Within r²SCAN+rVV10, Zn$_2$Si$_2$SbAs$_3$(001) (space group No. 5) (another termination) (remark: may be polar) is found to have a surface energy of 1.00 J/m².
The (311) surface of murdochite-type Ni6MnO8 (space group Fm-3m) was studied in PBEsol (remark: may be polar), where its surface energy equals 1.25 J/m².
Within r2SCAN, the (103) surface of NdRh2P2 (space group P4/nmm) is found to have a surface energy of 1.21 J/m².
Within r2SCAN, LaYS$_3$(10$\bar{3}$) (space group No. 11) is found to have a surface energy of 0.67 J/m².
ScNiB$_2$(013) (space group No. 62) (spin-unpolarized) was studied in r2SCAN, where its surface energy equals 2.26 J/m².
Within r2SCAN, MnRhGe(100) (space group No. 62) is found to have a surface energy of 1.45 J/m².
RhSb(210) (space group No. 62) was studied in r2SCAN, where its surface energy equals 0.98 J/m².
BaMg$_3$Cd$_{12}$Te$_{16}$(110) (space group No. 217) was studied in r2SCAN, where its surface energy equals 0.26 J/m².
Within r2SCAN, BaGe$_3$SiO$_9$(11$\bar{2}$2) (space group No. 188) is found to have a surface energy of 0.93 J/m².
The (210) surface of BaAu2Bi4 (space group P42/mnm) was studied in r²SCAN+rVV10, where its surface energy equals 0.55 J/m².
Within r2SCAN, the (20-21) surface of Al3BC3 (space group P63/mmc) (remark: may be polar) is found to have a surface energy of 1.96 J/m².
Within r2SCAN, Zr$_3$AlN(130) (space group No. 63) is found to have a surface energy of 1.81 J/m².
The (201) surface of PtSnTe (space group P213) was studied in r2SCAN, where its surface energy equals 0.82 J/m².
Within r2SCAN, the (1-10) surface of Sr2FeN2 (space group P-1) (remark: may be polar) is found to have a surface energy of 0.84 J/m².
Ag$_5$Au$_2$Al(201) (space group No. 55) was studied in r2SCAN, where its surface energy equals 0.93 J/m².
Within r²SCAN+rVV10, Zr$_3$Ta$_2$Ga$_3$(10$\bar{1}$1) (space group No. 193) is found to have a surface energy of 2.54 J/m².